Q: What does r2SCAN meta-GGA give for tetragonal Zr2RuPtBi2 in I-42d, #122?
A: The theoretical VBM–CBM gap is 0.9 eV.

Q: What does HSE06 hybrid DFT give for Cs2RbYF6 in P21/c?
A: The theoretical VBM–CBM gap is 8.5 eV.

Task: estimate the r2SCAN meta-GGA result for tetragonal ScCo2Ge2 in I4/mmm, #139.
Answer: theoretical VBM–CBM gap 0.0 eV

Q: What does DFT (PBE) give for orthorhombic cesium metazirconate in Cmcm, #63?
A: The theoretical VBM–CBM gap is 3.9 eV.

Task: estimate the GW (G0W0@HSE06) result for tetragonal Rb4OBr2 in I4/mmm, #139.
Answer: theoretical VBM–CBM gap 3.0 eV

Q: What does r2SCAN meta-GGA give for trigonal SrMg2As2 in P-3m1, #164?
A: The theoretical VBM–CBM gap is 1.7 eV.

Q: What does r²SCAN+U+rVV10 give for monoclinic V2F5 in C2, #5?
A: The theoretical VBM–CBM gap is 0.0 eV.

Q: What does HSE06 hybrid DFT give for rhombohedral Ba14Er5NbO24 in R-3, #148 (remark: 4f levels left out)?
A: The theoretical VBM–CBM gap is 4.5 eV.

Task: estimate the DD-r²SCANH with spin-orbit coupling result for rhombohedral AuAlS2 in R-3m, #166.
Answer: theoretical VBM–CBM gap 2.7 eV

Task: estimate the r2SCAN meta-GGA result for cubic magnesium silicofluoride in Fm-3m, #225.
Answer: theoretical VBM–CBM gap 8.6 eV

Q: What does r2SCAN meta-GGA give for tetragonal Mn2Co2RhSb in P4/nmm, #129?
A: The theoretical VBM–CBM gap is 0.0 eV.

Q: What does HSE06 hybrid DFT give for monoclinic dilithium tungstate in P21/c, #14?
A: The theoretical VBM–CBM gap is 6.9 eV.
Experiment gives Li2WO4 (R-3) an optical gap of 3.5 eV (indirect allowed Tauc fit, UV-Vis Kubelka-Munk Tauc plot).

Task: estimate the HSE06 hybrid DFT result for rhombohedral K2Te7 in R-3c, #167.
Answer: theoretical VBM–CBM gap 0.8 eV

Task: estimate the r²SCAN+rVV10 result for monoclinic Tl2PdBr5Cl in Cm, #8.
Answer: theoretical VBM–CBM gap 0.6 eV

Q: What does HSE06 hybrid DFT give for monoclinic SbAsO4 in P21/m, #11?
A: The theoretical VBM–CBM gap is 4.7 eV.

Q: What does r²SCAN+rVV10 give for tetragonal Cs2PdH4 in P42/mnm, #136?
A: The theoretical VBM–CBM gap is 3.1 eV.